Computed values

Compound; Case; Functional; Remark; Mean cation–anion bond length in cation layer 1 (numbered from the positively polarized face) [Å]; Mean cation–anion bond length in cation layer 2 (numbered from the positively polarized face) [Å]; Mean cation–anion bond length in cation layer 3 (numbered from the positively polarized face) [Å]
free-standing (100) slab of polar orthorhombic (Pca21) Hf0.5Zr0.5O2 with 3 cation layers; polarization along the c axis, alternating Hf/Zr layers, bare surfaces; r²SCAN+rVV10; "not checked against measurements; it may have no barrier to the lower form; only metastable"; 2.052; 2.113; 2.042